Compound; Space group; Case; Theory; N_v*K* for electrons (n = 10²⁰ cm⁻³, T = 600 K); Complexity factor (p-type, 10²⁰ carriers/cm³, 600 K); two-signed thermopower at 600 K [μV K⁻¹]
HfTeS; P2/m; temperature: 600, doping: 20; r²SCAN; 1.6; 0.7; 46